DFT results

Au substituting for Si at the Σ5 (310)[001] symmetric tilt grain boundary in diamond-cubic Si, q = 0, 1 solute atom per 0.94 nm² by DD-PBE0 (remark: not checked against measurements) => minimum segregation energy over all sites, relative to a substitutional site in bulk Si (negative if bound) -0.72 eV